Simulation summary

Q: What does SevenNet-0 (machine-learned potential) give for LaPtAl2 (Cmcm) (remark: without LO-TO splitting)?
A: The highest optical phonon frequency at Γ is 300 cm-1.

Q: What does PBEsol give for MnFe6Ge6 (P6/mmm) (ε = +2% along [11-20], all other strain components zero)?
A: The computed energy band gap is 0.0 eV.

Q: What does r2SCAN give for TiCu5 (F-43m)?
A: The mean density of states in a window of roughly ±0.2 eV centred on E_F is 0.668 states/eV per atom.

Task: estimate the BEEF-vdW result for Y2Sc2BiSe3 (Cmmm).
Answer: ΔE_f -1.4 eV per atom